{"formula": "FeNiB", "sg": "Pnma", "xc": "r²SCAN", "average DOS within approximately ±0.4 eV of the Fermi level [states/eV per atom]": 0.408, "spin polarisation near the Fermi level [%]": -47.62, "maximum spin magnetic moment on a single atom [Bohr magnetons]": 2.704}
{"formula": "LiCl", "sg": "P63/mmc", "case": "(11-20) surface, 10.6 Å film", "xc": "SCAN", "valence band maximum below the vacuum level [eV]": 8.25}
{"formula": "tetragonal Ga2Al3As3Sb2(100) surface", "sg": "I-4m2, No. 119", "case": "slab thickness = 4.2 Å", "xc": "GGA-PBEsol", "calculated minimum direct energy gap [eV]": 0.969}
{"formula": "monoclinic Al6P5Sb", "sg": "C2, No. 5", "xc": "MACE-MPA-0+D3(BJ) (machine-learned potential)", "elastic-constant Debye temperature T_D [K]": 461.0}